At the r2SCAN level, CsNbTeO6 [Ima2] shows a density of 5.39 g/cm³ and a cohesive energy of 5.02 eV/atom.
According to r2SCAN, Al2CrV2O11 [P1] has a density of 2.84 g/cm³, an energy above competing phases of 53 meV/atom and a cohesive energy of 5.71 eV/atom.
At the r2SCAN+D4 level, TiNbCl [P4/nmm] shows a density of 5.35 g/cm³, an energy above competing phases of 188 meV/atom and a states at Fermi level of 0.69 per eV per atom.
At the HSE06 level, Li4Sn3O8 [C2/m] shows a theoretical least direct gap of 4.26 eV.